| Crystal | Case | Theory | Remark | net Ir GPC at 200 °C [atoms/nm²] | net Ir GPC at 300 °C [atoms/nm²] | net Ir GPC at 400 °C [atoms/nm²] |
|---|---|---|---|---|---|---|
| thermal ALD of iridium on the Ir(111) surface by sequential exposure to dicarbonyl(ethylcyclopentadienyl)iridium(I) and NH3 | doses: 10 Pa for 2 s then 100 Pa for 10 s, with 5 s purges | a mean-field microkinetic model on optB88-vdW//rev-vdW-DF2 (worse than guessing on published processes) | this model missed its lab check; the precursor already loosens a ligand as it lands; the model has no sink for the precursor's carbon, so any that stays limits growth; unlimited, CVD-like growth from an endless supply of gas, with solid C favoured | 0.63 | 43 | 320 |